First-principles data

Q: What does MACE-MPA-0 (machine-learned potential) give for In6P2NAs3 (P31m)?
A: The elastic constant C44 is 19.60 GPa, the Poisson's ratio (Hill average) is 0.333, the Vickers hardness (empirical estimate) is 3.508 GPa, the longitudinal speed of sound in a polycrystal is 4.175 km/s, the transverse speed of sound in a polycrystal is 2.090 km/s and the elastic Debye temperature is 236.4 K.

Task: estimate the MACE-MPA-0 (machine-learned potential) result for Sr2LaRuO6 (R-3) (remark: not the ground state).
Answer: elastic constant C44 30.23 GPa, Poisson's ratio (Hill average) 0.361, longitudinal speed of sound in a polycrystal 5.373 km/s, transverse speed of sound in a polycrystal 2.505 km/s and elastic Debye temperature 339.6 K

Q: What does DFT-PBEsol give for Hg2SeTe (R3m) (remark: doubtful)?
A: The elastic constant C44 is 11.69 GPa, the Poisson's ratio (Hill average) is 0.370, the longitudinal speed of sound in a polycrystal is 2.820 km/s, the transverse speed of sound in a polycrystal is 1.281 km/s and the elastic Debye temperature is 135.7 K.

Task: estimate the PET-OMat-S (machine-learned potential) result for RhCo2Ni (P4/mmm).
Answer: elastic constant C44 139.1 GPa, Poisson's ratio (Hill average) 0.184, longitudinal speed of sound in a polycrystal 5.076 km/s, transverse speed of sound in a polycrystal 3.157 km/s and elastic Debye temperature 455.7 K

Q: What does PET-MAD-S 1.6 (machine-learned potential) give for Pb4SnSe5 (I4/mmm)?
A: The elastic constant C44 is 12.81 GPa, the Poisson's ratio (Hill average) is 0.294, the longitudinal speed of sound in a polycrystal is 3.197 km/s, the transverse speed of sound in a polycrystal is 1.726 km/s and the elastic Debye temperature is 186.3 K.

Q: What does PET-OMat-S (machine-learned potential) give for TaNb3Mo2C3 (P3m1)?
A: The elastic constant C44 is 78.11 GPa, the Poisson's ratio (Hill average) is 0.306, the longitudinal speed of sound in a polycrystal is 6.301 km/s, the transverse speed of sound in a polycrystal is 3.332 km/s and the elastic Debye temperature is 463.9 K.

Task: estimate the MACE-MPA-0 (machine-learned potential) result for FeCoAl2As2 (R-3m).
Answer: elastic constant C44 55.33 GPa

Q: What does SevenNet-0 (machine-learned potential) give for ReMoO6 (P4mm)?
A: The elastic constant C44 is 51.70 GPa, the Poisson's ratio (Hill average) is 0.283, the longitudinal speed of sound in a polycrystal is 6.758 km/s, the transverse speed of sound in a polycrystal is 3.718 km/s and the elastic Debye temperature is 509.7 K.